Compound	Symmetry	Case	Theory	Work function [eV]
Sc2Cu2Ag	I4/mmm	(105) surface	DFT-r2SCAN	3.75
Sc<sub>3</sub>PdCu	P4/nmm	(001) surface plane	DFT-r2SCAN	3.54
Ru<sub>2</sub>O<sub>5</sub>	C2/c	(310) surface plane	DFT-r2SCAN	6.65
Zn<sub>12</sub>As<sub>7</sub>Te<sub>2</sub>	C2/m	(40-1) surface plane	DFT-r2SCAN	5.07